Relaxed structures from a DFT study of interstitial O near the interface of amorphous HfO2 on amorphous In3GaZn2O8

They can include metastable forms and reference structures, such as a clean host or a free molecule. Learned potentials proposed many of the starting structures, and made any amorphous part.

A periodic cell (Ga10Hf40In30O161Zn20, charge +1, net moment 1 μB), relaxed in r2SCAN:
261
Lattice="11 0 0 0 11 0 0 0 26.6804" pbc="T T T"
O 5.242 3.31 0.001
In 1.74 9.244 0.235
O 4.357 5.807 0.326
O 5.071 10.946 0.494
Ga 0.817 4.072 0.725
O 3.495 8.285 0.734
O 10.48 5.374 0.922
In 9.614 1.83 0.954
Zn 4.991 1.754 1.1
O 0.463 7.735 1.08
O 7.019 5.375 1.427
Zn 6.937 7.46 1.492
O 7.412 9.654 1.478
O 8.903 7.356 1.603
In 9.621 9.396 1.8
O 0.544 2.608 1.906
O 0.696 10.185 1.857
In 1.828 0.936 1.979
Zn 5.745 4.064 2.002
O 1.95 5.025 1.952
In 4.848 9.498 1.989
In 3.641 6.526 2.096
Zn 7.205 0.42 2.263
O 3.511 2.125 2.425
In 8.852 5.266 2.375
Ga 0.742 6.418 2.365
O 9.223 0.396 2.491
O 6.392 2.249 2.474
O 9.098 3.204 2.8
O 5.378 7.606 2.806
O 3.107 10.407 2.94
Zn 2.999 3.788 3.276
O 4.607 4.954 3.342
O 2.102 7.306 3.3
O 5.746 10.726 3.548
O 10.559 5.836 3.656
In 1.551 9.23 3.703
Zn 4.192 0.863 3.847
Zn 7.634 2.447 3.943
O 10.374 9.093 3.89
In 10.961 3.374 3.979
O 0.641 1.273 4.261
O 7.926 5.726 4.324
O 7.704 8.479 4.341
In 9.903 0.101 4.532
In 5.64 6.402 4.611
In 9.446 7.328 4.679
O 1.841 3.906 4.795
O 7.978 0.739 4.964
In 6.555 10.025 5.343
O 3.466 1.38 5.503
O 6.879 7.915 5.486
O 7.052 3.111 5.715
O 9.8 3.695 5.671
O 3.784 6.865 5.69
O 1.845 9.268 5.768
Ga 8.118 4.653 5.855
In 1.497 1.212 6.219
In 2.564 5.232 6.221
O 6.196 5.393 6.387
O 4.681 9.75 6.36
O 10.638 0.052 6.533
Ga 3.346 8.449 6.535
O 9.909 7.947 6.576
Ga 4.198 0.445 6.927
Zn 5.495 3.571 6.879
In 7.637 1.434 6.995
Zn 0.335 9.195 6.993
O 7.421 10.375 7.209
O 5.54 1.612 7.402
O 3.819 4.202 7.503
O 8.752 5.34 7.466
O 0.999 5.53 7.495
In 10.549 3.992 7.706
O 2.675 0.337 7.915
O 0.835 2.288 7.928
Ga 9.114 7.079 7.949
O 9.075 2.344 8.108
Zn 6.371 6.046 8.187
O 2.836 8.092 8.279
In 10.317 0.585 8.58
O 7.5 7.56 8.747
O 6.315 4.072 8.81
O 0.488 9.764 8.876
Zn 1.453 6.74 8.99
In 6.999 9.674 9.095
O 10.389 7.024 9.285
Zn 5.406 1.319 9.444
Zn 2.111 1.939 9.362
In 2.629 9.805 9.52
In 4.307 4.46 9.595
O 4.952 10.394 9.581
O 7.275 1.207 9.688
O 9.034 10.031 9.723
In 7.999 3.366 9.777
O 10.028 4.251 9.812
O 5.263 6.419 9.831
O 3.968 2.442 9.885
O 2.632 5.645 10.229
Ga 10.495 8.801 10.264
O 10.422 1.202 10.536
O 2.297 0.458 10.745
O 1.311 8.003 10.714
Ga 9.787 5.917 10.792
In 6.992 7.067 11.025
In 3.742 7.195 11.108
O 1.638 2.962 11.195
O 7.99 5.261 11.175
O 6.623 9.099 11.161
In 8.512 0.56 11.25
O 9.148 7.669 11.336
In 10.59 3.037 11.611
O 3.527 9.159 11.58
Ga 5.131 10.133 11.572
O 8.477 2.688 11.777
Zn 0.76 0.39 11.868
In 3.549 1.925 11.936
O 4.052 4.085 12.076
In 2.016 4.793 12.113
O 10.799 9.696 12.082
O 5.424 0.898 12.218
O 10.856 5.242 12.185
O 5.378 6.772 12.543
In 1.335 8.344 12.793
Zn 8.041 4.214 12.915
O 8.06 10.697 13.045
In 9.127 8.798 13.115
O 10.798 1.507 13.166
O 2.583 6.592 13.183
Ga 4.973 5.109 13.265
O 2.589 0.987 13.561
O 5.197 9.861 13.666
O 6.384 4.096 13.796
O 10.702 7.504 13.881
O 1.217 3.922 13.96
Zn 5.863 8.054 13.991
O 7.713 7.685 14.057
Hf 6.353 0.427 14.225
Zn 3.373 10.367 14.34
O 9.197 4.585 14.416
Hf 10.97 5.59 14.391
Zn 9.768 0.711 14.685
Hf 1.183 2.024 14.7
O 2.235 8.77 14.676
O 4.308 5.299 15.002
O 5.189 1.932 15.091
O 8.071 0.432 15.404
Hf 3.135 6.995 15.353
O 0.478 10.948 15.383
Zn 8.283 6.718 15.567
O 10.415 2.422 15.663
O 4.895 7.982 15.675
Hf 5.808 3.898 15.774
O 1.484 5.917 15.837
O 2.456 2.377 16.23
O 5.846 10.764 16.174
O 9.993 5.957 16.263
O 3.109 10.724 16.287
O 7.473 2.804 16.379
Hf 9.24 3.871 16.441
O 6.954 5.446 16.382
Hf 1.36 9.739 16.675
Hf 4.338 1.204 16.853
O 7.644 7.95 17.043
Hf 5.815 8.941 17.204
Hf 7.793 0.924 17.329
O 4.645 3.412 17.348
O 2.509 7.832 17.288
O 10.806 8.295 17.374
O 0.145 4.111 17.586
Hf 0.654 6.426 17.665
O 9.489 10.69 17.662
Hf 2.031 3.323 17.917
O 9.25 2.088 18.239
O 8.626 4.651 18.226
O 5.946 1.28 18.317
Hf 7.074 6.028 18.348
Hf 9.046 8.813 18.333
O 5.309 7.389 18.426
O 4.494 9.908 18.524
O 7.231 10.034 18.52
O 1.297 10.672 18.476
O 3.366 1.879 18.68
O 2.196 5.189 18.722
O 0.902 2.141 19.125
Hf 10.494 0.565 19.231
O 5.98 4.817 19.345
Hf 5.238 3 19.445
Hf 10.064 3.679 19.433
Hf 3.603 8.148 19.361
O 10.688 5.87 19.504
O 8.353 7.19 19.484
O 1.488 7.717 19.734
O 10.015 9.484 20
Hf 5.913 10.708 20.039
Hf 2.512 0.672 20.097
O 6.834 2.442 20.501
Hf 1.537 5.779 20.646
O 4.529 1.044 20.732
O 9.832 1.941 20.7
O 8.733 4.5 20.739
O 3.627 6.593 20.672
O 2.729 9.702 20.731
O 5.103 9.044 20.907
O 0.647 0.183 21.007
O 0.5 3.989 21.038
O 4.291 3.692 21.149
Hf 9.307 6.349 21.133
Hf 0.712 9.072 21.191
O 7.35 10.677 21.384
O 2.311 1.922 21.727
O 0.113 6.972 21.886
Hf 7.498 3.483 21.987
Hf 0.323 2.143 22.079
O 8.036 7.62 22.076
Hf 4.403 5.488 22.225
O 6.42 5.205 22.369
O 2.268 5.616 22.545
Hf 3.918 9.122 22.576
Hf 8.227 9.531 22.649
Hf 4.163 2.151 22.658
O 1.978 8.542 22.812
O 10.242 9.4 22.793
O 4.196 0.022 23.111
O 8.864 5.38 23.086
O 6.21 2.355 23.259
O 8.928 2.608 23.256
O 4.835 7.368 23.27
O 0.629 0.669 23.727
O 4.073 4.049 23.654
O 0.454 3.25 23.811
Hf 7.256 6.601 23.772
Hf 1.364 6.855 23.829
O 8.635 10.913 24.242
O 7.282 8.66 24.25
Hf 9.742 4.198 24.524
O 3.259 1.843 24.582
Hf 7.565 1.688 24.655
Hf 10.526 10.247 24.688
O 3.73 9.182 24.85
O 6.141 0.206 24.925
O 10.938 5.902 24.912
O 5.763 5.788 24.988
O 2.826 6.29 25.054
Hf 4.13 0.098 25.243
O 0.591 8.499 25.226
Hf 1.191 1.892 25.268
O 8.037 3.504 25.466
O 8.396 6.268 25.494
Hf 3.87 4.351 25.624
Hf 4.516 7.395 25.592
Hf 7.288 9.887 26.071
O 10.853 0.572 26.198
O 10.592 3.116 26.186
O 9.298 9.148 26.221
O 2.165 3.528 26.262
Zn 6.922 4.846 26.263
Hf 10.039 7.113 26.358
O 2.397 0.313 26.5
O 7.942 0.955 26.63
O 6.077 8.273 26.553

A periodic cell (Ga10Hf40In30O161Zn20, charge -1, net moment 1 μB), relaxed in r2SCAN:
261
Lattice="11 0 0 0 11 0 0 0 26.6804" pbc="T T T"
O 5.261 3.298 0.018
In 1.874 9.17 0.181
O 4.349 5.744 0.34
O 4.21 0.101 0.547
O 3.638 8.282 0.737
Ga 0.783 4.071 0.762
In 9.559 1.804 0.956
O 10.462 5.44 0.956
Zn 4.886 1.773 1.114
O 0.504 7.764 1.127
O 6.843 9.808 1.36
O 6.976 5.412 1.455
Zn 6.901 7.559 1.512
O 8.869 7.499 1.694
O 0.953 10.281 1.684
In 10.033 9.344 1.801
O 0.443 2.647 1.984
Zn 5.678 4.114 2.049
O 1.911 5.051 1.961
In 3.703 6.552 2.091
In 4.804 9.669 2.074
O 9.336 0.225 2.434
In 8.817 5.362 2.388
Ga 0.746 6.444 2.442
In 1.728 0.981 2.493
O 3.363 2.219 2.478
O 5.983 2.3 2.724
O 8.97 3.256 2.715
O 5.394 7.686 2.893
Zn 7.486 10.772 2.911
O 3.165 10.462 3.222
Zn 2.904 3.883 3.325
O 2.192 7.235 3.343
O 4.54 5.019 3.404
O 10.486 5.928 3.682
Zn 4.518 1.21 3.844
Zn 7.539 2.476 3.815
O 5.766 10.679 3.834
O 10.763 9.033 3.88
In 10.812 3.369 3.984
In 1.841 9.121 3.982
O 8.216 9.285 4.249
O 0.54 1.25 4.309
O 7.856 5.88 4.347
In 9.301 7.53 4.602
In 9.868 10.858 4.628
In 5.598 6.424 4.675
O 8.151 0.968 4.848
O 1.721 3.845 4.857
O 3.453 1.402 5.436
In 6.571 9.638 5.531
O 6.995 3.176 5.64
O 9.725 3.778 5.676
Ga 8.047 4.734 5.864
O 3.755 6.781 5.876
O 1.902 9.065 6.038
O 6.532 7.66 6.085
In 1.492 1.37 6.224
In 2.506 5.146 6.291
O 6.134 5.277 6.441
O 9.845 7.996 6.547
O 4.666 9.707 6.531
O 10.71 0.04 6.58
Ga 4.182 0.454 6.84
In 7.662 1.473 6.825
Ga 3.427 8.349 6.779
Zn 5.485 3.508 6.925
Zn 0.295 9.165 7.081
O 7.536 10.429 7.201
O 5.574 1.541 7.319
O 3.759 4.072 7.511
O 8.693 5.379 7.489
O 0.962 5.564 7.548
In 10.472 4.048 7.711
Zn 6.149 6.725 7.761
O 2.662 0.456 7.858
O 0.79 2.374 7.933
Ga 9.048 7.131 7.924
O 9.023 2.328 8.102
In 10.299 0.588 8.599
O 3.01 8.087 8.585
O 7.523 7.747 8.782
O 6.237 3.667 8.895
O 0.56 9.756 8.943
Zn 1.361 6.692 9.083
In 7.047 9.889 9.152
O 10.316 7.05 9.26
Zn 5.466 1.492 9.376
Zn 2.057 2.095 9.391
In 4.378 4.452 9.539
O 5.354 6.409 9.541
In 2.679 10.032 9.466
O 4.889 10.522 9.61
O 7.28 1.045 9.787
In 8.026 3.367 9.789
O 10.025 4.271 9.823
O 9.117 10.053 9.78
O 3.927 2.46 9.905
O 2.732 5.662 10.202
Ga 10.513 8.787 10.307
O 10.452 1.275 10.531
In 3.825 7.385 10.614
O 2.262 0.562 10.768
Ga 9.78 5.946 10.794
O 1.166 7.797 10.805
In 7.003 7.097 10.886
O 7.969 5.283 11.144
O 6.507 9.091 11.107
O 1.628 3.061 11.188
In 8.605 0.59 11.328
O 9.121 7.683 11.354
O 3.439 9.165 11.537
Ga 5.069 10.185 11.56
In 10.61 3.088 11.672
O 8.49 2.72 11.794
Zn 0.748 0.394 11.888
In 3.54 1.972 11.948
O 4.045 4.094 12.099
In 2.051 4.888 12.078
O 10.818 9.699 12.108
O 10.852 5.274 12.185
O 5.396 0.925 12.269
O 5.269 6.802 12.364
In 1.368 8.34 12.803
Zn 8.088 4.29 12.911
O 8.02 10.648 13.038
In 9.12 8.781 13.14
O 10.768 1.502 13.177
Ga 4.995 5.168 13.202
O 2.271 6.492 13.448
O 2.581 1.001 13.568
O 5.152 9.85 13.627
O 6.415 4.179 13.762
O 1.206 3.901 13.929
O 10.682 7.566 13.946
Zn 5.804 8.028 13.885
O 7.659 7.67 14.04
Hf 6.341 0.403 14.201
O 9.266 4.636 14.401
Hf 0.077 5.652 14.395
Zn 3.363 10.384 14.352
Zn 9.785 0.712 14.741
Hf 1.177 2.048 14.695
O 2.255 8.78 14.704
O 4.346 5.333 14.96
O 5.224 1.952 15.069
O 8.067 0.431 15.399
Hf 3.126 6.973 15.384
O 0.481 10.938 15.39
Zn 8.309 6.728 15.541
O 4.904 7.979 15.638
O 10.431 2.422 15.693
Hf 5.839 3.919 15.731
O 1.535 5.835 15.947
O 5.817 10.747 16.135
O 2.47 2.409 16.217
O 7.51 2.825 16.346
O 10.036 5.988 16.263
O 3.105 10.756 16.298
Hf 9.277 3.902 16.407
O 6.978 5.459 16.368
Hf 1.372 9.74 16.672
Hf 4.35 1.235 16.822
O 7.664 7.958 17.036
Hf 5.822 8.933 17.17
Hf 7.812 0.944 17.318
O 4.688 3.426 17.318
O 2.517 7.844 17.305
O 10.814 8.309 17.397
O 0.138 4.117 17.606
Hf 0.654 6.441 17.7
O 9.502 10.687 17.667
Hf 2.018 3.335 17.91
O 8.635 4.652 18.207
O 5.954 1.281 18.272
O 9.247 2.078 18.256
Hf 7.086 6.022 18.338
Hf 9.048 8.812 18.349
O 5.316 7.374 18.395
O 4.52 9.893 18.515
O 7.243 10.043 18.507
O 1.311 10.675 18.474
O 3.375 1.901 18.666
O 2.214 5.177 18.748
O 0.903 2.141 19.123
Hf 10.507 0.56 19.232
O 6.001 4.806 19.346
Hf 5.255 2.987 19.415
Hf 10.052 3.679 19.423
Hf 3.626 8.149 19.352
O 10.688 5.881 19.506
O 8.355 7.178 19.479
O 1.506 7.709 19.738
O 10.02 9.47 20.036
Hf 5.952 10.704 20.044
Hf 2.53 0.666 20.084
O 6.848 2.377 20.461
O 4.541 1.03 20.706
O 9.824 1.933 20.698
O 8.722 4.486 20.738
Hf 1.555 5.778 20.654
O 3.662 6.606 20.685
O 2.756 9.694 20.728
O 5.145 9.034 20.881
O 0.67 0.177 20.99
O 0.488 4.015 21.017
O 4.335 3.659 21.139
Hf 9.326 6.334 21.14
Hf 0.755 9.069 21.213
O 7.379 10.648 21.407
O 2.318 1.925 21.712
O 0.142 6.957 21.896
Hf 7.501 3.414 21.964
Hf 0.314 2.163 22.056
O 8.089 7.632 22.061
Hf 4.447 5.455 22.209
O 6.463 5.144 22.361
O 2.308 5.574 22.527
Hf 4.169 2.131 22.649
Hf 3.994 9.053 22.574
Hf 8.364 9.543 22.65
O 2.053 8.485 22.815
O 10.374 9.401 22.848
O 8.896 5.413 23.077
O 4.177 10.996 23.066
O 6.209 2.26 23.234
O 5 7.292 23.214
O 8.917 2.613 23.256
O 0.437 0.807 23.63
O 4.097 4.017 23.636
O 0.447 3.317 23.788
Hf 7.264 6.599 23.753
Hf 1.39 6.8 23.835
O 7.397 8.661 24.206
O 8.701 10.887 24.279
Hf 9.705 4.209 24.532
O 3.254 1.874 24.617
Hf 7.571 1.632 24.677
O 3.948 9.059 24.761
Hf 10.743 10.259 24.756
O 10.98 5.841 24.938
O 5.798 5.691 24.977
O 2.889 6.243 25.02
O 6.087 0.147 25.101
Hf 4.003 0.036 25.17
Hf 1.12 1.949 25.205
O 0.57 8.333 25.232
O 8.004 3.478 25.447
O 8.446 6.235 25.486
O 1.921 10.75 25.467
Hf 3.864 4.282 25.615
Hf 4.621 7.316 25.599
Hf 7.39 9.847 26.028
O 10.77 0.722 26.193
O 10.573 3.204 26.203
O 2.15 3.492 26.306
Zn 6.917 4.8 26.306
Hf 10.08 7.084 26.334
O 9.4 9.186 26.312
O 6.283 8.091 26.388
O 7.946 0.958 26.599

A periodic cell (Ga10Hf40In30O161Zn20, charge -1, net moment 1 μB), relaxed in r2SCAN:
261
Lattice="11 0 0 0 11 0 0 0 26.6804" pbc="T T T"
O 7.94 0.958 -0.001
In 1.839 9.178 0.231
O 4.369 5.731 0.31
O 4.165 0.088 0.549
Ga 0.839 4.064 0.737
O 3.616 8.26 0.696
O 10.515 5.426 0.946
In 9.618 1.842 0.961
Zn 4.81 1.787 1.094
O 0.469 7.783 1.123
O 6.854 9.773 1.284
O 7.019 5.391 1.417
Zn 6.916 7.523 1.508
O 8.883 7.449 1.607
In 9.905 9.349 1.796
O 0.889 10.251 1.785
O 1.974 5.03 1.947
O 0.499 2.647 1.953
Zn 5.77 4.05 2
In 4.804 9.61 2.031
In 3.716 6.512 2.075
Zn 7.228 0.438 2.176
O 9.223 0.24 2.448
In 8.846 5.309 2.365
Ga 0.778 6.42 2.372
In 1.745 0.998 2.461
O 3.452 2.193 2.546
O 6.292 2.207 2.456
O 9.036 3.207 2.76
O 5.378 7.649 2.816
O 3.142 10.431 3.209
O 4.639 4.968 3.345
O 2.173 7.275 3.282
Zn 2.991 3.881 3.373
O 5.794 10.776 3.599
O 10.586 5.835 3.656
Zn 4.346 1 3.894
Zn 7.589 2.44 3.91
In 1.704 9.143 3.916
O 10.548 9.073 3.916
In 10.887 3.471 4.003
O 0.592 1.321 4.294
O 7.956 5.766 4.297
O 7.801 8.578 4.25
In 9.905 0.038 4.566
In 5.661 6.444 4.629
In 9.459 7.342 4.695
O 8.025 0.759 4.949
O 1.797 3.884 4.88
O 6.961 7.986 5.39
In 6.594 10.056 5.384
O 3.474 1.421 5.517
O 7.009 3.118 5.644
O 9.75 3.748 5.701
O 3.825 6.851 5.787
Ga 8.034 4.689 5.857
O 1.904 9.076 5.976
In 1.506 1.407 6.253
In 2.551 5.235 6.301
O 6.238 5.435 6.361
O 4.725 9.741 6.46
O 10.722 0.09 6.554
O 9.87 8.028 6.584
Ga 3.459 8.391 6.723
Ga 4.197 0.457 6.924
In 7.634 1.504 6.945
Zn 5.438 3.571 6.87
Zn 0.326 9.22 7.052
O 7.511 10.423 7.229
O 5.558 1.573 7.421
O 8.716 5.399 7.477
O 0.939 5.62 7.496
O 3.752 4.158 7.555
In 10.495 4.062 7.723
O 2.662 0.427 7.906
Ga 9.076 7.146 7.949
O 0.81 2.383 7.975
O 9.053 2.361 8.13
Zn 6.447 6.025 8.154
O 3.013 8.09 8.533
In 10.3 0.606 8.591
O 6.334 4.035 8.804
O 7.481 7.629 8.761
O 0.524 9.775 8.936
Zn 1.359 6.711 9.049
In 7.015 9.754 9.114
O 10.332 7.06 9.298
Zn 5.413 1.346 9.435
Zn 2.086 2.071 9.412
In 2.636 9.98 9.499
In 4.337 4.446 9.583
O 4.902 10.427 9.617
O 7.27 1.167 9.756
In 7.997 3.355 9.81
O 10.009 4.281 9.839
O 5.331 6.378 9.769
O 9.065 10.048 9.758
O 3.979 2.449 9.932
O 2.665 5.652 10.208
Ga 10.497 8.804 10.309
O 10.43 1.248 10.541
In 3.749 7.38 10.649
O 2.284 0.545 10.785
Ga 9.764 5.944 10.817
O 1.24 7.886 10.775
In 6.973 7.096 11.037
O 6.567 9.116 11.146
O 1.635 3.035 11.204
O 7.967 5.286 11.194
In 8.55 0.577 11.291
O 9.124 7.691 11.372
O 3.457 9.167 11.593
Ga 5.086 10.151 11.595
In 10.601 3.076 11.654
O 8.485 2.708 11.814
Zn 0.742 0.397 11.88
In 3.55 1.964 11.979
O 4.038 4.099 12.108
In 2.035 4.871 12.095
O 10.814 9.699 12.102
O 10.854 5.278 12.198
O 5.411 0.909 12.258
O 5.245 6.83 12.471
In 1.367 8.348 12.812
Zn 8.084 4.267 12.935
O 8.043 10.676 13.05
O 10.79 1.509 13.179
Ga 4.98 5.167 13.23
In 9.126 8.8 13.154
O 2.261 6.492 13.454
O 2.597 1.002 13.594
O 5.173 9.856 13.659
O 6.4 4.164 13.771
O 1.209 3.906 13.95
O 10.685 7.575 13.956
O 7.669 7.667 14.037
Zn 5.811 8.033 13.955
Hf 6.355 0.409 14.216
O 9.263 4.641 14.413
Hf 0.077 5.656 14.402
Zn 3.371 10.378 14.363
Zn 9.782 0.712 14.714
Hf 1.176 2.048 14.702
O 2.255 8.778 14.717
O 4.334 5.317 14.989
O 5.221 1.944 15.073
O 8.078 0.412 15.409
Hf 3.123 6.965 15.391
O 0.476 10.933 15.389
Zn 8.316 6.721 15.54
O 10.424 2.411 15.693
Hf 5.838 3.91 15.74
O 4.892 7.978 15.674
O 1.532 5.836 15.953
O 2.471 2.401 16.227
O 5.83 10.751 16.152
O 7.511 2.812 16.347
O 10.038 5.984 16.272
O 3.106 10.748 16.309
Hf 9.277 3.895 16.407
O 6.98 5.452 16.365
Hf 1.367 9.736 16.666
Hf 4.351 1.226 16.83
O 7.666 7.951 17.036
Hf 5.827 8.933 17.188
Hf 7.815 0.93 17.323
O 4.69 3.411 17.326
O 2.52 7.833 17.319
O 10.818 8.303 17.398
O 0.138 4.101 17.606
Hf 0.654 6.435 17.706
O 9.505 10.674 17.672
Hf 2.018 3.322 17.918
O 8.634 4.638 18.205
O 5.958 1.272 18.283
O 9.245 2.061 18.265
Hf 7.087 6.012 18.336
Hf 9.051 8.799 18.349
O 5.322 7.369 18.405
O 4.519 9.889 18.522
O 7.248 10.033 18.514
O 1.309 10.662 18.477
O 3.376 1.888 18.669
O 2.213 5.168 18.748
O 0.901 2.126 19.13
Hf 10.505 0.544 19.237
O 6.001 4.797 19.343
Hf 3.617 8.136 19.339
Hf 5.258 2.978 19.417
Hf 10.051 3.661 19.421
O 10.685 5.865 19.506
O 8.359 7.164 19.475
O 1.494 7.694 19.736
O 10.013 9.457 20.044
Hf 5.958 10.7 20.047
Hf 2.532 0.645 20.078
O 6.839 2.365 20.481
O 4.541 1.016 20.706
O 9.823 1.917 20.706
O 8.718 4.464 20.729
Hf 1.552 5.765 20.652
O 3.656 6.599 20.677
O 2.76 9.673 20.721
O 5.161 9.028 20.882
O 0.674 0.157 20.991
O 0.487 4.001 21.015
O 4.316 3.644 21.123
Hf 9.328 6.312 21.131
Hf 0.755 9.053 21.213
O 7.4 10.651 21.395
O 2.322 1.901 21.708
O 0.138 6.944 21.897
Hf 0.324 2.145 22.049
Hf 7.515 3.397 21.977
O 8.104 7.619 22.052
Hf 4.439 5.435 22.191
O 6.457 5.125 22.34
O 2.306 5.564 22.521
Hf 4.175 2.107 22.638
Hf 4.001 9.036 22.561
Hf 8.367 9.536 22.633
O 2.051 8.477 22.811
O 10.372 9.396 22.854
O 8.881 5.375 23.06
O 4.2 10.976 23.059
O 4.999 7.269 23.195
O 6.217 2.251 23.261
O 8.914 2.587 23.279
O 0.431 0.79 23.629
O 4.092 3.991 23.613
Hf 7.25 6.578 23.723
O 0.455 3.302 23.774
Hf 1.386 6.792 23.83
O 7.357 8.651 24.158
O 8.674 10.875 24.296
Hf 9.715 4.194 24.522
O 3.236 1.833 24.583
Hf 7.56 1.632 24.714
O 3.964 9.046 24.736
Hf 10.741 10.242 24.76
O 5.788 5.658 24.941
O 10.978 5.826 24.924
O 2.887 6.227 25.003
O 6.078 0.151 25.141
Hf 3.992 0.013 25.163
Hf 1.127 1.935 25.19
O 0.563 8.32 25.228
O 8.445 6.234 25.449
O 8.032 3.466 25.476
O 1.91 10.721 25.482
Hf 3.888 4.277 25.59
Hf 4.612 7.301 25.578
Hf 7.376 9.784 25.963
O 10.776 0.71 26.203
O 10.605 3.202 26.186
O 2.187 3.461 26.287
Zn 6.939 4.825 26.269
Hf 10.075 7.081 26.322
O 9.392 9.178 26.281
O 6.297 8.035 26.353
O 5.264 3.263 26.651
